DFT results

- Nb5WCN5 in Cm, neutral Nb vacancy (VNb) (site 1 of 5), 36-atom supercell, referenced to the pure elements: r2SCAN+SOC (remark: doubtful: it includes the strain energy of another functional's geometry) defect formation energy 2.78 eV